First-principles data

crystal  space group  system  functional  remark  result
Al1 N1  -  complex of a titanium substitutional on aluminum and a germanium substitutional on aluminum, charge +1, spin 1/2, about Cs symmetry, nucleus: Al with 4 N at 1.87 to 1.90 Å, 3.16 Å from the atom with the most spin, mean of 2 alike  PBEsol on HSE06 geometries  -  quadrupole coupling eQVzz/h of ²⁷Al 2.03 MHz; net spin on the atom (in its Voronoi cell) 0.004 electrons
alpha-Al2O3  R-3c  complex of a nitrogen substitutional on oxygen and a fluorine substitutional on oxygen, charge +1, spin 1/2, about C1 symmetry, nucleus: Al with 5 O at 1.87 to 1.99 Å and 1 N at 1.93 Å, 1.93 Å from the atom with the most spin  r2SCAN on HSE06 geometries  -  quadrupole coupling eQVzz/h of ²⁷Al -3.53 MHz; net spin on the atom (in its Voronoi cell) 0.003 electrons
cubic Y2O3  Ia-3  complex of a hydrogen interstitial defect and an aluminum substitutional on yttrium, charge +2, spin 1/2, on the Y site with 6 O at a mean 2.28 Å, about C1 symmetry, nucleus: Al with 4 O at 1.80 to 1.82 Å, part of the defect, 3.09 Å from the atom with the most spin  PBEsol on HSE06 geometries  the sign means little, as η is near 1  quadrupole coupling eQVzz/h of ²⁷Al 5.70 MHz
monoclinic HfO2  -  complex of a lanthanum substitutional on hafnium and an aluminum substitutional on hafnium, charge -1, spin 1/2, about C1 symmetry, nucleus: Al with 6 O at 1.85 to 2.22 Å, part of the defect, 1.87 Å from the atom with the most spin  DD-PBE0 on HSE06 geometries  this charge is never the stable one  quadrupole coupling eQVzz/h of ²⁷Al -4.33 MHz; net spin on the atom (in its Voronoi cell) -0.004 electrons
baddeleyite (ZrO2)  -  complex of a hydrogen interstitial defect and an aluminum substitutional on zirconium, charge -1, spin 1/2, about C1 symmetry, nucleus: Al with 6 O at 1.88 to 2.10 Å, part of the defect, 4.25 Å from the atom with the most spin  r2SCAN on HSE06 geometries  this charge is never the stable one  quadrupole coupling eQVzz/h of ²⁷Al 5.45 MHz; net spin on the atom (in its Voronoi cell) 0.000 electrons
zircon-type ZrSiO4  -  complex of an oxygen monovacancy and an aluminum substitutional on silicon, charge +2, spin 1/2, about C1 symmetry, nucleus: Al with 4 O at 1.69 to 1.85 Å, part of the defect, 2.83 Å from the atom with the most spin  PBEsol on HSE06 geometries  -  quadrupole coupling eQVzz/h of ²⁷Al -18.0 MHz; net spin on the atom (in its Voronoi cell) -0.001 electrons